Computed values

Within optB88-vdW, NiPt3Hf4Ge4 (#160) (remark: doubtful: it includes the strain energy of another functional's geometry) is found to have a heat of formation of -0.89 eV/atom.
AlNi6Mn (#123) was studied in MACE-MPA-0 (machine-learned potential), where its heat of formation equals -0.27 eV/atom.